Computed values

When C8H2Cu2N12O (C2/c) is calculated with r2SCAN+rVV10, the average Bader charge of Cu is 1.30 e, the average Bader charge of C is 1.82 e, the average Bader charge of O is -1.20 e, the average Bader charge of N is -1.43 e and the average Bader charge of H is 0.61 e. We ran r2SCAN shifted to the HSE06 gap on Ba2Cu(BO3)2 (C2/m) and found that its real part of the refractive index at 589 nm with the electric field 27° off the a axis is 1.75, its RI at 589 nm (52° from the c axis) is 1.77 and its index of refraction along b at a wavelength of 589 nm is 1.99. When C13H15Cl2NO (P21) is calculated with r2SCAN+rVV10, the mean Bader atomic volume of carbon is 9.5 Å^3, the mean Bader atomic volume of hydrogen is 6.2 Å^3, the mean Bader atomic volume of oxygen is 17.9 Å^3, the mean Bader atomic volume of nitrogen is 13.4 Å^3 and the mean Bader atomic volume of chlorine is 28.7 Å^3. We ran r²SCAN on Rb3Cs2IO6 (C2/m) and found that its r2SCAN band gap before spin-orbit correction is 2.38 eV. When AlCrY2C (P4/mmm) is calculated with r²SCAN, the intensity reflection coefficient at 450 nm is 43 %, the intensity reflection coefficient at 550 nm is 50 %, the intensity reflection coefficient at 633 nm is 49 % and the intensity reflection coefficient at 650 nm is 48 %. We ran r²SCAN on CaYAg6 (C2/m) and found that its color coordinate L* is 81, its CIE 1976 a* coordinate is 2, its CIE 1976 b* coordinate is 2 and its CIELAB chroma C* is 3. We ran r²SCAN on BaSr3Ag4 (Pm) and found that its 5d-projected local density of states at the Fermi level per eV per barium atom is 0.87, its 4d-projected local density of states at the Fermi level per eV per strontium atom is 0.60 and its 4d-projected local density of states at the Fermi level per eV per silver atom is 0.025. When Pd4Zr2HfSb4 (I-42m) is calculated with r²SCAN, the pressure derivative of the band gap is 16.6 meV/GPa, the calculated bandgap volume deformation potential α_V is -1.86 eV, the calculated logarithmic volume derivative of the minimum direct bandgap is -0.84 eV and the incompressibility K is 112 GPa. When Sn2La5N2 (P4/mmm) is calculated with r2SCAN+rVV10, the ε_1 at 633 nm is 9.8 and the Im(ε) at 633 nm is 14. When AlCoFeGe (P4mm) is calculated with r²SCAN, the Fe–Ge nearest-neighbor distance is 2.42 Å, the Co–Ge nearest-neighbor distance is 2.45 Å and the Fe–Al nearest-neighbor distance is 2.49 Å. We ran r²SCAN on La2FeSi3 (Fmmm) and found that its average Bader charge of La is 1.48 e, its average Bader charge of Fe is -0.35 e and its average Bader charge of Si is -0.87 e. We ran r²SCAN on PtAg2Cl2F4 (C2/m) and found that its m_e* at 9° from a is 0.64 mₑ, its m_e* along b is 1.1 mₑ and its electron mass 9° off the ab-plane normal is 4.2 mₑ. We ran r2SCAN+rVV10 on NiNb2Te5 (Cmcm) and found that its volume per atom is 26.8 Å³/atom. When Cd4Na3F12 (Im-3) is calculated with r²SCAN, the intraband plasma frequency is 1.62 eV, the rms Fermi velocity ⟨v_F²⟩^(1/2) is 1.92 ×10⁵ m/s and the resistivity–mean free path product (ρλ) is 36.8 ×10⁻¹⁶ Ω m². We ran r²SCAN on ZnNi4Y2As3 (P-4m2) and found that its ε_1 at 633 nm is 1.3 and its Im(ε) at 633 nm is 12. When LaYPdAu (F-43m) is calculated with r²SCAN, the ε″ (interband, 0.5 eV) is 56, the ε″ (interband, 0.75 eV) is 22, the ε″ (interband, 1 eV) is 14, the ε″ (interband, 1.25 eV) is 11, the ε″ (interband, 1.5 eV) is 7.5 and the ε″ (interband, 2 eV) is 8.7.